Computed values

HSE06 gives the (10-10) surface plane of Al3 Ir1 Ta2 (P6₃/mmc) (thickness t = 4.4 Å) (remark: doubtful: it includes the strain energy of another functional's geometry) a specific surface energy of 2.22 J m⁻².

r²SCAN gives Cu substituting for Pt in ZrPtIn5 (P4/mmm) (1 in 4) an electronic DOS in a window of about ±0.4 eV centered on the Fermi energy of 0.443 states/eV per atom.

HSE06 gives the (001) surface plane of Al12 Si1 (Im-3) (thickness t = 11.4 Å) a vacuum work function of 4.06 eV.

LDA predicts that Ge1 Pt1 Zr1 (P6₃mc) has an electronic DOS in a window of about ±0.2 eV centered on the Fermi energy of 0.260 states/eV per atom.

r²SCAN gives the (100) surface plane of Al1 Ga1 Pd1 (I4mm) (thickness t = 5.0 Å) a vacuum work function of 4.68 eV.

r²SCAN predicts that a neutral nitrogen interstitial (Nᵢ) in Ca3 In1 N3 (Cmcm) (supercell size: 28 atoms) has a largest host-atom relaxation distance of 0.358 Å.

HSEsol predicts that the (100) surface plane of Lu1 O3 V1 (Pnma) (thickness t = 11.1 Å) (remark: doubtful: this k-mesh is coarse for a metal) has an electron affinity (EA) of 2.56 eV.

PBEsol gives the (100) surface of Rb2PtTe2 (Immm) (6.0 Å film) a specific surface energy of 0.67 J m⁻².

PBEsol gives K substituting for Sr in Sr2TiRuO6 (Fm-3m) (1 in 8) an electronic DOS in a window of about ±0.4 eV centered on the Fermi energy of 0.308 states/eV per atom, a spin polarisation in the vicinity of the Fermi level of -23.53 %, a net spin magnetisation per cell of 8.25 μB and a largest on-site spin moment of 1.157 μB.

r2SCAN+rVV10 gives the (110) surface plane of Cr1 N3 Ti1 Zr1 (I4mm) (thickness t = 4.3 Å) an electronic DOS in a window of about ±0.2 eV centered on the Fermi energy of 0.419 states/eV per atom, a spin polarisation in the vicinity of the Fermi level of 1.42 % and a largest on-site spin moment of 2.809 μB.

r2SCAN+D3(BJ)-ATM predicts that a neutral indium monovacancy (VIn) (next to 4 As) in ordered InAs₀.₈Sb₀.₂ (Cm) (supercell size: 30 atoms) (remark: doubtful) has a net spin magnetisation per cell of 0.336 μB and a largest on-site spin moment of 0.067 μB.

PBEsol gives Sr2SnO4 (Cmce) an a-axis lattice constant of 5.715 Å, a unit-cell edge length b of 12.44 Å, a length of lattice vector c of 5.843 Å, a calculated density of 5.724 g/cm^3, a mean distance to the closest neighbouring atom of 2.155 Å and a mean interatomic distance between strontium and its 8 nearest neighbouring atoms of 2.709 Å.

LDA predicts that Ba1 Rh2 Zn1 (R-3m) has a computed bandgap energy of 0.00 eV.

HSE06 predicts that Bi1 O3 Sc1 (P2₁/c) has a computed bandgap energy of 3.96 eV.

PBEsol gives Au1 Pd8 Sn2 (C2/m) a ΔEf of -0.36 eV per atom.

r²SCAN predicts that the (0001) surface plane of Co2 Ni1 V1 (R-3m) (thickness t = 17.9 Å) (remark: doubtful) has an electronic DOS in a window of about ±0.2 eV centered on the Fermi energy of 0.658 states/eV per atom, a spin polarisation in the vicinity of the Fermi level of -63.00 % and a largest on-site spin moment of 1.886 μB.